According to HSE06 on r2SCAN+rVV10 geometries, h-BN-like AlN with 16.7% In substitution on the cation sublattice, layers constrained to be planar (+3% biaxial strain relative to the wurtzite phase's (0001) plane, one Al₄₀In₈N₄₈ SQS cell) (remark: not checked against measurements) has an energy relative to the wurtzite film of 301.4 meV per formula unit.

According to r²SCAN, h-BN-like Al₀.₆₇Sc₀.₃₃N with 16.7% Ga substitution on the cation sublattice, layers constrained to be planar (-1% biaxial strain relative to the wurtzite phase's (0001) plane, one Al₂₄Sc₁₆Ga₈N₄₈ SQS cell) (remark: not checked against measurements) has an energy relative to the wurtzite film of 343.7 meV per formula unit.

At the LDA level, h-BN-like AlN with 16.7% Sc substitution on the cation sublattice, layers constrained to be planar (0% biaxial strain relative to the wurtzite phase's (0001) plane, one Al₄₀Sc₈N₄₈ SQS cell) (remark: not checked against measurements) shows an energy relative to the wurtzite film of 289.0 meV per formula unit.

According to HSE06 on r2SCAN+rVV10 geometries, h-BN-like AlN with 8.33% La substitution on the cation sublattice, layers constrained to be planar (+3% biaxial strain relative to the wurtzite phase's (0001) plane, one Al₄₄La₄N₄₈ SQS cell) (remark: not checked against measurements) has an energy relative to the wurtzite film of 260.3 meV per formula unit.

According to r2SCAN+rVV10, layered hexagonal AlN co-doped with 25 cat% Mg and 12.5 cat% Ta, held flat (+1% biaxial strain relative to the wurtzite phase's (0001) plane, one Al₃₀Mg₁₂Ta₆N₄₈ SQS cell) (remark: not checked against measurements) has an energy relative to the wurtzite film of 161.3 meV per formula unit.

At the HSE06 on r2SCAN+rVV10 geometries level, h-BN-like AlN with 8.33% Lu substitution on the cation sublattice, layers constrained to be planar (+2% biaxial strain relative to the wurtzite phase's (0001) plane, one Al₄₄Lu₄N₄₈ SQS cell) (remark: not checked against measurements) shows an energy relative to the wurtzite film of 263.3 meV per formula unit.

At the HSE06 on r2SCAN+rVV10 geometries level, h-BN-like GaN with 25% Sc substitution on the cation sublattice, layers constrained to be planar (+2% biaxial strain relative to the wurtzite phase's (0001) plane, one Ga₃₆Sc₁₂N₄₈ SQS cell) (remark: not checked against measurements) shows an energy relative to the wurtzite film of 293.0 meV per formula unit.

At the r2SCAN+rVV10 level, h-BN-like Al₀.₇₅Sc₀.₂₅N with 16.7% Ga substitution on the cation sublattice, layers constrained to be planar (+2% biaxial strain relative to the wurtzite phase's (0001) plane, one Al₂₈Sc₁₂Ga₈N₄₈ SQS cell) (remark: not checked against measurements) shows an energy relative to the wurtzite film of 206.4 meV per formula unit.